rev-vdW-DF2 gives HCO adsorbate on Ru(0001) predosed with 1.3 dmpd per square nanometre (1.59 nm² cell, dmpd: 2,4-dimethylpentadienyl) (remark: an adsorbed state may be short-lived) a shortest bond from adsorbate C to surface Ru of 1.98 Å, a shortest bond from adsorbate O to surface Ru of 2.15 Å, a C-H bond length within the adsorbate of 1.11 Å and a C-O bond length within the adsorbate of 1.27 Å.